DFT results

- monoclinic Bi2 In2 Si1 (space group C2/m): DFT (LDA) (remark: doubtful) density of states within about 0.2 eV of the Fermi level 0.511 states/eV per atom
- rhombohedral Al1 B4 P1 Sb4 (space group R3m): DFT-r2SCAN density of states within about 0.2 eV of the Fermi level 0.129 states/eV per atom
- trigonal Ni1 Ru2 (space group P-3m1), +1.6% (0001) biaxial strain: TM density of states within about 0.2 eV of the Fermi level 1.456 states/eV per atom, mean Fermi velocity 3.488 10⁵ m/s, mean in-plane stress, positive in tension 9.519 GPa
- orthorhombic Ba2 Pt1 Zn1 (space group Amm2), cell parameters taken from Sr2PtZn: DFT-HSE06 density of states within about 0.2 eV of the Fermi level 0.631 states/eV per atom, mean Fermi velocity 4.121 10⁵ m/s
- orthorhombic Hf2 N3 Ta1 (space group Immm): DFT-PBEsol density of states within about 0.2 eV of the Fermi level 0.310 states/eV per atom
- tetragonal Al4 Fe5 Si1 (space group P4/mmm), +1.5% (110) biaxial strain: DFT-PBEsol density of states within about 0.2 eV of the Fermi level 1.042 states/eV per atom, spin polarisation near the Fermi level -59.87 %, largest spin moment on one atom 0.784 μB, energy relative to the unstrained cell 6.446 meV/atom, mean in-plane stress, positive in tension 5.835 GPa
- rhombohedral Ga1 Te1 (space group R-3m), +1.5% [11-20] uniaxial strain: rVV10 density of states within about 0.2 eV of the Fermi level 0.041 states/eV per atom, energy relative to the unstrained cell 1.147 meV/atom, uniaxial stress, positive in tension 0.765 GPa
- Mo2Nb3N5 (space group P-6m2): DFT (LDA) density of states within about 0.2 eV of the Fermi level 0.414 states/eV per atom
- cubic Co2 Si1 (space group Fm-3m), cell parameters taken from Ir2Si: DFT-PBEsol density of states within about 0.2 eV of the Fermi level 1.597 states/eV per atom, mean Fermi velocity 2.325 10⁵ m/s, spin polarisation near the Fermi level -76.03 %, largest spin moment on one atom 0.699 μB
- monoclinic Ir5 Rh1 Si4 (space group C2/m), under biaxial strain of +3.6% in the (001) plane, other dimensions fixed: r²SCAN+SOC density of states within about 0.2 eV of the Fermi level 0.235 states/eV per atom
- trigonal S1 Se1 Sn2 Te2 (space group P3m1), -1% (0001) biaxial strain: r²SCAN+rVV10 density of states within about 0.2 eV of the Fermi level 0.217 states/eV per atom, energy relative to the unstrained cell 1.971 meV/atom, mean in-plane stress, positive in tension -1.026 GPa
- monoclinic Mo1 Nb2 Ta1 (space group C2/m): DFT-r2SCAN density of states within about 0.2 eV of the Fermi level 1.083 states/eV per atom, mean Fermi velocity 5.537 10⁵ m/s, Drude plasma energy (mean over directions) 8.137 eV, resistivity times mean free path, ρλ (mean over directions) 5.237 10⁻¹⁶ Ω m²
- trigonal Ca1 Cu2 Ge2 Y1 (space group P-3m1): SG4 density of states within about 0.2 eV of the Fermi level 0.537 states/eV per atom, shear modulus (Hill average) 50.80 GPa, Young's modulus (Hill average) 124.4 GPa, elastic constant C11 180.9 GPa, elastic constant C12 40.24 GPa, elastic constant C13 49.75 GPa
- LiAgTe (space group P-6m2): DFT-PBEsol density of states within about 0.2 eV of the Fermi level 0.070 states/eV per atom
- C49-TiSi2, +2% (100) biaxial strain: HISS density of states within about 0.2 eV of the Fermi level 0.185 states/eV per atom, energy relative to the unstrained cell 10.66 meV/atom, mean in-plane stress, positive in tension 6.007 GPa
- tetragonal Au1 In1 Sc2 (space group P4/mmm): SG4 density of states within about 0.2 eV of the Fermi level 0.801 states/eV per atom